DFT results

Q: What does DFT-PBEsol give for Sr2NH in Fd-3m?
A: The formation energy per atom is -0.72 eV/atom.

Q: What does PET-OMAD-S (machine-learned potential) give for CNTi2W2 in No. 119?
A: The softest optical mode frequency at q = 0 (negative if unstable) is 127.7 cm-1.

Q: What does DFT-r2SCAN give for Co2Cu5Pt2 in No. 44?
A: The theoretical density is 12.27 g/cm3, the mean NN distance is 2.510 Å, the lattice parameter a is 3.686 Å, the cell length b is 7.817 Å, the unit-cell edge length c is 7.760 Å and the mean interatomic distance between cobalt and its 12 nearest neighbouring atoms is 2.588 Å.

Q: What does HISS give for Ge4La2MgRh3 in No. 115?
A: The average DOS within approximately ±0.4 eV of the Fermi level is 0.447 states/eV per atom.